DFT results

* GaInSb2 (P3m1): RPBE ΔE_f -0.16 eV/atom
* Sr₂AgAuSb₂ (P6̄m2, #187): PBEsol (remark: doubtful: it includes the strain energy of another functional's geometry) ΔE_f -0.81 eV/atom
* RbSrBr₂I (P4/mmm, #123): PET-OMAD-S (machine-learned potential) ΔE_f -1.93 eV/atom
* Ta₂HfN₃ (P6̄, #174): SCAN (remark: doubtful: it includes the strain energy of another functional's geometry) ΔE_f -1.51 eV/atom